First-principles data

formula	symmetry	system	functional	energy relative to the Cm order with 42% unlike pairs [meV/atom]
ordered In<sub>0.75</sub>Al<sub>0.25</sub>As	Cm	Cm site ordering, fraction of unlike pairs = 46%	r2SCAN meta-GGA	-3.793
ordered In<sub>0.25</sub>Ga<sub>0.75</sub>As	Cc	-	DFT (PBEsol)	-2.375